Calculated properties

| Compound | Space group | Case | Method | Result |
|---|---|---|---|---|
| GaSb | F-43m | interstitial O at the Sb core of the 90° Shockley partial, Burgers vector 1/6⟨112⟩, line along ⟨110⟩, glide plane (111), core structure: glide set, with the double-period reconstruction, one defect per 17.3 Å of line | r²SCAN | distance from O to its nearest atom (at the core, charge 0) 1.83 Å; Löwdin charge of O (at the core, charge 0) -0.78 e; distance of its best site from the core's centre (charge 0) 3.0 Å; excess Voronoi volume of its best site in the clean core (charge 0) 4.5 % |
| cubic gallium arsenide (GaAs) | No. 216 | As-site O at a perfect (undissociated) screw dislocation, Burgers vector 1/2⟨110⟩, line along ⟨110⟩, core structure: glide set, reconstructed with a double period, one defect per 16.0 Å of line | r²SCAN | distance from O to its nearest atom (in the bulk, charge +1) 2.01 Å; Löwdin charge of O (in the bulk, charge +1) -0.67 e |